Er<sub>3</sub>GaTe<sub>2</sub> (erbium gallium telluride) (space group Immm, no. 71) was studied in r2SCAN+rVV10, harmonic, where its r2SCAN+vdW rms vibrational amplitude of Te per Cartesian direction at 298 K equals 0.0839 Å.
Within r2SCAN+rVV10, harmonic, Cu<sub>3</sub>GaTe<sub>4</sub> (copper gallium telluride) (space group Pmn2<sub>1</sub>, no. 31) is found to have a r2SCAN+vdW rms vibrational amplitude of Te per Cartesian direction at 298 K of 0.1091 Å.